Calculated properties

## Sc2WO6 in P4_2/mnm, tetragonal, (001) surface plane, outermost layer Sc, subsurface 2 O, from the bulk band edges
r2SCAN results
EA: 1.84 eV

## Sb4(P2Se6)3 in P2_1/c, monoclinic, Se monovacancy (VSe), Wyckoff site 4e at 0.13, 0.15, 0.06, growth conditions giving the lowest defect formation energy
r²SCAN+rVV10 with HSE06 band edges results
E_form (EF at midgap): 0.58 eV

## KDyS2 in R-3m, rhombohedral, Zr incorporated on the Dy sublattice (ZrDy)
r²SCAN+rVV10 with HSE06 band edges results
remark: further charges may be stable
number of unpaired electrons outside 4f shells in charge state +1: 0.00
number of unpaired electrons outside 4f shells in charge state 0: 1

## ZnBeSi2N4 in I-4, Pm on Zn's site
HSE06 results
remark: further charges may be stable; 4f levels left out
(1+/0) charge transition level above the VBM: 4.71 eV
donor ionization energy (1+/0): 0.07 eV

## CsCl-type TaW, isolated Mo solute atom
r2SCAN results
remark: it replaces W
ΔH_soln (at solute saturation): 0.06 eV
solute relaxation volume: -0.3 Å³ per solute atom

## Na2CrO4·4H2O in P2_1/c, monoclinic, (010) surface plane, outermost layer OH, subsurface H, from the bulk band edges
HSE06 results
EA: 3.36 eV

## FeVMoO7 in P-1, triclinic, (101) surface plane, outermost layer O (out of FeO2), subsurface Mo, 2 O, O, FeO (out of FeO2) and 2 O
r²SCAN+U results
occupied surface-state energy relative to the VBM: 0.57 eV
tensile surface stress τ averaged over in-plane directions: 0.8 N/m

## Ag3VSe3S in R3m, rhombohedral, Fe incorporated on the vanadium sublattice (Fe_{V})
r²SCAN+rVV10 with HSE06 band edges results
number of unpaired electrons per defect of charge 0: 3
number of unpaired electrons per defect of charge -1: 4
number of unpaired electrons per defect of charge -2: 5

## Ba3Pd3In in Cmcm, orthorhombic, (001) surface plane, outermost layer Ba, subsurface Pd
r2SCAN results
workfunction: 2.11 eV

## wurtzite AlN in P63mc, Zn on Al's site next to a vacancy of N
r2SCAN results
(2+/1+) charge transition level above the VBM: 0.72 eV
(1+/0) charge transition level above the VBM: 0.96 eV
acceptor ionization energy (0/1-): 4.24 eV
(1-/2-) charge transition level above the VBM: 4.90 eV

## monoclinic HfO2 in P21/c, N on O's site next to Sc on Hf's site
HSE06 results
remark: N_O–Sc_Hf(+4) has rearranged away from the named sites; N_O–Sc_Hf(+3) has rearranged away from the named sites
(4+/3+) charge transition level above the VBM: 0.95 eV
(4+/3+) charge transition level below the CBM: 4.74 eV

## θ-aluminum oxide in C2/m, monoclinic, Si-Mg pair (SiAl–MgAl)
HSE06 results
total magnetisation (charge state +1): 1 μ_B
total magnetisation (charge state 0): 0 μ_B
total magnetisation (charge state -2): 0 μ_B

## MgZn2Se3 in Cc, monoclinic, Se self-interstitial (Se_{i})
r²SCAN with HSE06 band edges results
remark: further charges may be stable
number of unpaired electrons per defect of charge +1: 1
number of unpaired electrons per defect of charge 0: 0.00
number of unpaired electrons per defect of charge -2: 0.00

## Be2SnGeAs4 in I-4, tetragonal, interstitial H (H_{i})
r²SCAN with HSE06 band edges results
ZPL (e⁻ capture at q = 0): 0.88 eV
Franck-Condon shift dFC for capture of an electron by a center of charge 0: 0.29 eV
mean phonon energy ħω for electron capture at q = 0: 84 meV
classical nonradiative multiphonon (NMP) barrier for electron capture in charge state 0: 0.29 eV
emission maximum assuming radiative electron capture by a center of charge 0: 0.58 eV
photoluminescence linewidth at 300 K for recombination of a conduction-band electron with the defect in charge state 0: 0.38 eV

## LaMg2NbN4 in Pmn2_1, orthorhombic, Ti incorporated on the Nb sublattice (TiNb)
HSE06 results
(3+/2+) charge transition level above the VBM: 0.37 eV
(3+/2+) charge transition level below the CBM: 3.14 eV
acceptor ionization energy (0/1-): 0.69 eV
(0/1-) charge transition level below the CBM: 2.81 eV

## AlNb4Te4Se4 in F-43m, cubic, (100) surface plane, outermost layer Te2Se2, subsurface Nb, from the bulk band edges
r²SCAN+rVV10 results
IP: 5.14 eV